DFT results

## monoclinic Ca4V2O9 (P21/m)
r2SCAN+U results
E_form: -3.01 eV atom⁻¹